First-principles data

HSE06 + Boltzmann transport with a constant mean free path run on iridium, r2SCAN-optimized geometry (remark: the same calculation in r2SCAN missed its lab check; the mean Hall coefficient's sign depends on the scattering that is assumed) finished: ordinary R_H at 295 K (low-field limit, negative if electron-like) = -0.141 ×10⁻¹⁰ m³/C
PBEsol + Boltzmann transport with a constant mean free path run on C15 Ni2Hf, r2SCAN-optimized geometry (remark: the same calculation in r2SCAN missed its lab check; the mean Hall coefficient's sign depends on the scattering that is assumed) finished: ordinary R_H at 295 K (low-field limit, negative if electron-like) = 0.936 ×10⁻¹⁰ m³/C
HSE06 + Boltzmann transport with a constant mean free path run on Y3Cu4Si4 (Immm), r2SCAN structure, axes a < b < c (remark: the same calculation in r2SCAN missed its lab check; so anisotropic that a polycrystal's value can lie far from the mean) finished: ordinary Hall coefficient R_0 at 295 K in a weak field parallel to a (negative for electron-like carriers) = 2.17 ×10⁻¹⁰ m³/C, ordinary Hall coefficient R_0 at 295 K in a weak field parallel to b (negative for electron-like carriers) = 7.59 ×10⁻¹⁰ m³/C, weak-field ordinary Hall constant at 295 K for a c-axis field (positive if hole-like) = 11.7 ×10⁻¹⁰ m³/C, orientationally averaged weak-field ordinary Hall coefficient at 295 K = 7.16 ×10⁻¹⁰ m³/C
r2SCAN + Boltzmann transport with a constant mean free path run on CuAl2-type NiZr2, r2SCAN-optimized geometry (remark: this method missed its lab check; the mean Hall coefficient's sign depends on the scattering that is assumed; the bands' parts of the mean Hall coefficient nearly cancel, so unequal scattering could change even its sign) finished: ordinary Hall coefficient R_0 at 295 K in a weak field parallel to a (negative for electron-like carriers) = 1.15 ×10⁻¹⁰ m³/C, weak-field ordinary Hall constant at 295 K for a c-axis field (positive if hole-like) = -1.17 ×10⁻¹⁰ m³/C, orientationally averaged weak-field ordinary Hall coefficient at 295 K = 0.377 ×10⁻¹⁰ m³/C
r2SCAN + Boltzmann transport with a constant mean free path run on PdLaSb (P6_3/mmc), r2SCAN-optimized geometry (remark: this method missed its lab check; without dispersion, so weakly bound layers or chains may lie too far apart; its Fermi surface is small, so slight doping could change this greatly; the bands' parts of the mean Hall coefficient nearly cancel, so unequal scattering could change even its sign; so anisotropic that a polycrystal's value can lie far from the mean) finished: ordinary Hall coefficient R_0 at 295 K in a weak field parallel to a (negative for electron-like carriers) = 15.8 ×10⁻¹⁰ m³/C, weak-field ordinary Hall constant at 295 K for a c-axis field (positive if hole-like) = 6.40 ×10⁻¹⁰ m³/C, orientationally averaged weak-field ordinary Hall coefficient at 295 K = 12.7 ×10⁻¹⁰ m³/C
r2SCAN + Boltzmann transport with a constant relaxation time run on Ni2LaSi2 (I4/mmm), r2SCAN-optimized geometry (remark: this method missed its lab check on Hall coefficients for a constant mean free path) finished: ordinary Hall coefficient R_0 at 295 K in a weak field parallel to a (negative for electron-like carriers) = 1.76 ×10⁻¹⁰ m³/C, weak-field ordinary Hall constant at 295 K for a c-axis field (positive if hole-like) = -1.88 ×10⁻¹⁰ m³/C, orientationally averaged weak-field ordinary Hall coefficient at 295 K = 0.547 ×10⁻¹⁰ m³/C
r2SCAN + SOC + Boltzmann transport with a constant mean free path run on ReTiSi (P-62m), r2SCAN-optimized geometry (remark: the same calculation in r2SCAN missed its lab check; so anisotropic that a polycrystal's value can lie far from the mean) finished: ordinary Hall coefficient R_0 at 295 K in a weak field parallel to a (negative for electron-like carriers) = 14.2 ×10⁻¹⁰ m³/C, weak-field ordinary Hall constant at 295 K for a c-axis field (positive if hole-like) = 21.0 ×10⁻¹⁰ m³/C, orientationally averaged weak-field ordinary Hall coefficient at 295 K = 16.5 ×10⁻¹⁰ m³/C
PBEsol + Boltzmann transport with a constant mean free path run on CsCl-type AgMg, r2SCAN-optimized geometry (remark: the same calculation in r2SCAN missed its lab check) finished: ordinary R_H at 295 K (low-field limit, negative if electron-like) = 0.523 ×10⁻¹⁰ m³/C
r2SCAN + SOC + Boltzmann transport with a constant relaxation time run on B20 rhenium monosilicide, r2SCAN-optimized geometry (remark: the same calculation in r2SCAN missed its lab check on Hall coefficients for a constant mean free path; the mean Hall coefficient's sign depends on the scattering that is assumed) finished: ordinary R_H at 295 K (low-field limit, negative if electron-like) = 0.169 ×10⁻¹⁰ m³/C
PBEsol + Boltzmann transport with a constant relaxation time run on In2Au2Ba (Pnma), r²SCAN geometry, b < a < c setting (remark: the same calculation in r2SCAN missed its lab check on Hall coefficients for a constant mean free path; so anisotropic that a polycrystal's value can lie far from the mean) finished: ordinary Hall coefficient R_0 at 295 K in a weak field parallel to a (negative for electron-like carriers) = 3.51 ×10⁻¹⁰ m³/C, ordinary Hall coefficient R_0 at 295 K in a weak field parallel to b (negative for electron-like carriers) = 8.31 ×10⁻¹⁰ m³/C, weak-field ordinary Hall constant at 295 K for a c-axis field (positive if hole-like) = 5.05 ×10⁻¹⁰ m³/C, orientationally averaged weak-field ordinary Hall coefficient at 295 K = 5.62 ×10⁻¹⁰ m³/C
r2SCAN + SOC + Boltzmann transport with a constant relaxation time run on Sn2NiLa (Cmcm), r2SCAN-optimized geometry with lattice parameters a < c < b (remark: the same calculation in r2SCAN missed its lab check on Hall coefficients for a constant mean free path) finished: ordinary Hall coefficient R_0 at 295 K in a weak field parallel to a (negative for electron-like carriers) = 8.06 ×10⁻¹⁰ m³/C, ordinary Hall coefficient R_0 at 295 K in a weak field parallel to b (negative for electron-like carriers) = 0.659 ×10⁻¹⁰ m³/C, weak-field ordinary Hall constant at 295 K for a c-axis field (positive if hole-like) = 2.09 ×10⁻¹⁰ m³/C, orientationally averaged weak-field ordinary Hall coefficient at 295 K = 3.60 ×10⁻¹⁰ m³/C
r2SCAN + Boltzmann transport with a constant mean free path run on GaVNi2 (Fm-3m), r2SCAN-optimized geometry (remark: this method missed its lab check; the lattice has imaginary phonons at 295 K in one or more functionals) finished: ordinary R_H at 295 K (low-field limit, negative if electron-like) = 2.58 ×10⁻¹⁰ m³/C